First-principles data

Calculations on ScTi6W in P-6m2 with PBEsol yield a density ρ of 6.294 g/cm3, a mean nearest-neighbour (NN) spacing of 2.842 Å, a cell parameter a of 5.799 Å, a cell length c of 4.675 Å and a mean W-site bond distance (CN = 12) of 2.878 Å.

Calculations on bcc Fe in Im-3m with PBE yield a density ρ of 8.186 g/cm3, a mean nearest-neighbour (NN) spacing of 2.451 Å, a cell parameter a of 2.830 Å and a mean Fe-site bond distance (CN = 8) of 2.451 Å. In experiments on Fe (Im-3m), the density is 7870 kg/m³, or 7.87 g/cm³ (at STP) and a = 2.87 Å (298 K).

Calculations on hafnium monosilicide (HfSi) in Cmmm with PBEsol yield a density ρ of 10.13 g/cm3, a mean nearest-neighbour (NN) spacing of 2.720 Å, a cell parameter a of 3.868 Å, a cell parameter along the b axis of 4.580 Å, a cell length c of 3.824 Å and a mean Hf-site bond distance (CN = 12) of 2.900 Å. In the lab, HfSi (FeB type, Pnma) shows a density of 10.27 g/cm³.

Calculations on hexagonal Ta5Si3 in P63/mcm with PBEsol yield a density ρ of 13.03 g/cm3, a mean nearest-neighbour (NN) spacing of 2.591 Å, a cell parameter a of 7.468 Å, a cell length c of 5.220 Å and a d_avg (Ta site to first-shell neighbours) of 2.916 Å. When it is measured, the density is 13.06 g/cm³ (hexagonal, theoretical density) and a = 7.459, c = 5.215 Å (Mn5Si3 type).

Calculations on O2PbSnTe in I4mm with PBEsol yield a density ρ of 8.363 g/cm3, a mean nearest-neighbour (NN) spacing of 2.425 Å, a cell parameter a of 3.785 Å, a cell length c of 13.46 Å and a mean Te-site bond distance (CN = 12) of 3.447 Å.

With PBEsol, we obtain for Hf2P in P-62m a density ρ of 12.33 g/cm3, a mean nearest-neighbour (NN) spacing of 2.666 Å, a cell parameter a of 7.021 Å, a cell length c of 3.672 Å and a d_avg (Hf site to first-shell neighbours) of 2.865 Å.

Calculations on germanium (Ge) in I4/mmm (Immm starting geometry) with PBEsol yield a density ρ of 6.606 g/cm3, a mean nearest-neighbour (NN) spacing of 2.883 Å, a cell parameter a of 3.184 Å, a cell length c of 3.602 Å and a min. NN distance for Ge of 2.883 Å. In the lab, Ge (Fd-3m) shows a density of 5.323 g/cm³ (at STP).

With r2SCAN, we obtain for Ba2LaO6Sb in C2/m a density ρ of 6.487 g/cm3, a mean nearest-neighbour (NN) spacing of 2.186 Å, a cell parameter a of 10.55 Å, a cell parameter along the b axis of 6.095 Å, a cell length c of 6.152 Å and a conventional unit-cell parameter β of 125.2 degrees.

With PBE, we obtain for MnFePtPd in Pmmm (remark: not the ground state) a density ρ of 11.85 g/cm3, a mean nearest-neighbour (NN) spacing of 2.692 Å, a cell parameter a of 3.650 Å, a cell parameter along the b axis of 3.959 Å, a cell length c of 3.997 Å and a mean Pd-site bond distance (CN = 12) of 2.737 Å.

Calculations on AsIn6N5 in Cm with r2SCAN yield a density ρ of 6.631 g/cm3, a mean nearest-neighbour (NN) spacing of 2.204 Å, a cell parameter a of 13.60 Å, a cell parameter along the b axis of 3.631 Å, a cell length c of 8.757 Å and a conventional unit-cell parameter β of 105.0 degrees.

Calculations on bismuth ruthenium oxide pyrochlore (+0.5% (001) biaxial strain) with LDA yield a density ρ of 9.171 g/cm3, a mean nearest-neighbour (NN) spacing of 2.034 Å, a shortest Bi–neighbor distance in the first coordination shell of 2.208 Å and a maximum first-shell Bi–neighbour separation r_max of 2.208 Å.

With PBEsol, we obtain for Pb2GeSn in R3m a density ρ of 7.226 g/cm3, a mean nearest-neighbour (NN) spacing of 2.781 Å, a cell parameter a of 4.601 Å, a cell length c of 22.78 Å and a mean Pb-site bond distance (CN = 4) of 2.829 Å.

With PBEsol, we obtain for VW in R-3m a density ρ of 13.56 g/cm3, a mean nearest-neighbour (NN) spacing of 2.624 Å, a cell parameter a of 8.713 Å and a cell length c of 5.247 Å.

With r2SCAN, we obtain for BaBr2F2Mg in Cm a density ρ of 4.243 g/cm3, a mean nearest-neighbour (NN) spacing of 2.318 Å, a cell parameter a of 19.51 Å, a cell parameter along the b axis of 4.052 Å, a cell length c of 7.262 Å and a conventional unit-cell parameter β of 101.5 degrees.

Calculations on AsCd3Sb in Pm-3m with PBEsol yield a density ρ of 6.551 g/cm3, a mean nearest-neighbour (NN) spacing of 2.780 Å, a cell parameter a of 5.134 Å and a mean Cd-site bond distance (CN = 2) of 2.567 Å.

With PBEsol, we obtain for cubic titanium(IV) carbide a density ρ of 5.026 g/cm3, a mean nearest-neighbour (NN) spacing of 2.147 Å, a cell parameter a of 4.293 Å and a mean Ti-site bond distance (CN = 6) of 2.147 Å. Experiment gives it a density of 4.94 g/cm³ (fcc) and a = 4.328 Å (face-centred cubic).